crystal & space group & system & method & partial charge on bismuth from Bader analysis [e] & Bi magnetic moment [Bohr magnetons] & trace of the relaxation volume tensor [Å^3] & d_min(Bi-Mo) [angstrom] \\
\hline
cubic molybdenum & Im-3m, No. 229 & point defect Bi_Mo & r²SCAN & -0.38 & 0 & 6.8 & 2.82 \\